formula, experimental value, theory, elastic constant C33 [GPa], elastic constant C44 [GPa], elastic constant C66 [GPa]
zircon-type dysprosium vanadate, "C66 15 GPa (tetragonal I4_1/amd, 298 K, Brillouin scattering)", PBE+D3, 308, 45.8, 16.8